Simulation summary

Formula & Space group & System & Functional & Remark & Result \\
\hline
pyromorphite (lead chlorophosphate) & - & (10-10) surface, Pb-terminated, with O beneath, from the bulk band edges & r²SCAN & - & ionization potential (IP) 6.30 eV \\
K$_{4}$P$_{2}$S$_{6}$·4H$_{2}$O & P2$_{1}$/c & (0 1 1) surface, H-terminated, with O beneath, from the bulk band edges & HSE06 & - & electron affinity (EA) 0.86 eV \\
β-molybdenum ditelluride & - & manganese dissolved at low concentration & r2SCAN+rVV10 & it replaces Mo; with a chemical potential of -0.87 eV for the replaced atom & dissolution energy from the elemental solute -0.46 eV \\
Fe7Co & Immm & (013) surface, ending in half a plane of Fe over Fe, Fe, Fe and Co & r²SCAN & - & local magnetic moment of the topmost Fe atoms 3.15 μB; local magnetic moment of the topmost Co atoms 1.94 μB \\